{"compound": "the gas-phase dissociative electron attachment e⁻ + GeCl2(OMe2) → GeCl2⁻ + Me2O", "method": "PBE0-D3(BJ)//ωB97X-D3(BJ)", "remark": "not checked against measurements", "thermochemical reaction threshold ΔE(0 K) [eV]": -0.83}
{"compound": "gas-phase dissociative ionization e⁻ + RuCpH(CO) → RuCpH + CO⁺ + 2 e⁻", "method": "ωB97M-V//ωB97X-D3(BJ)", "remark": "not checked against measurements", "thermochemical reaction threshold ΔE(0 K) [eV]": 16.18}
{"compound": "the gas-phase dissociative electron attachment e⁻ + GaF2(NH2) → GaF(NH2) + F⁻", "method": "r²SCAN-D4//ωB97X-D3(BJ)", "remark": "not checked against measurements", "thermochemical reaction threshold ΔE(0 K) [eV]": 2.03}
{"compound": "the gas-phase dissociative electron attachment e⁻ + SnCp(OH) → SnCp⁻ (rearranged) + OH", "method": "r²SCAN-D4//ωB97X-D3(BJ)", "remark": "not checked against measurements", "thermochemical reaction threshold ΔE(0 K) [eV]": 3.04}
{"compound": "the gas-phase dissociative ionization e⁻ + SiCl3(NMe2) → SiCl2(NMe2)⁺ + Cl + 2 e⁻", "method": "B2GP-PLYP-D3(BJ)//ωB97X-D3(BJ)", "remark": "not checked against measurements", "thermochemical reaction threshold ΔE(0 K) [eV]": 11.24}
{"compound": "the gas-phase dissociative ionization e⁻ + VO(OH)3 → V(OH)3⁺ + O + 2 e⁻", "method": "ωB97M-V//ωB97X-D3(BJ)", "remark": "not checked against measurements; unsure, as CCSD(T) disagrees", "thermochemical reaction threshold ΔE(0 K) [eV]": 13.41}
{"compound": "reaction WF3(OH)(g) + e⁻ → WF3(g) + OH⁻(g)", "method": "r²SCAN-D4//ωB97X-D3(BJ)", "remark": "not checked against measurements; a ground state's spin is unsure", "thermochemical reaction threshold ΔE(0 K) [eV]": 2.99}
{"compound": "gas-phase dissociative electron attachment e⁻ + MoEtCl → MoCl + C2H5⁻", "method": "ωB97M-V//ωB97X-D3(BJ)", "remark": "not checked against measurements", "thermochemical reaction threshold ΔE(0 K) [eV]": 2.71}
{"compound": "reaction IrO2(OH)2(g) + e⁻ → IrO2(OH)(g) + OH⁻(g)", "method": "r²SCAN-D4//ωB97X-D3(BJ)", "remark": "not checked against measurements", "thermochemical reaction threshold ΔE(0 K) [eV]": 0.32}
{"compound": "gas-phase ion-pair dissociation e⁻ + CF3COF → CF3CO⁺ + F⁻ + e⁻", "system": "parent molecule: trifluoroacetyl fluoride", "method": "B2GP-PLYP-D3(BJ)//ωB97X-D3(BJ)", "remark": "not checked against measurements", "thermochemical reaction threshold ΔE(0 K) [eV]": 10.22}
{"compound": "the gas-phase ion-pair formation e⁻ + SnH2(PH3) → SnH2⁻ + PH3⁺ + e⁻", "method": "r²SCAN-D4//ωB97X-D3(BJ)", "remark": "not checked against measurements", "thermochemical reaction threshold ΔE(0 K) [eV]": 9.07}
{"compound": "gas-phase dissociative ionization e⁻ + Si(SiMe3)Cl2 → Si(SiMe3)Cl + Cl⁺ + 2 e⁻", "method": "r²SCAN-D4//ωB97X-D3(BJ)", "remark": "not checked against measurements", "thermochemical reaction threshold ΔE(0 K) [eV]": 17.08}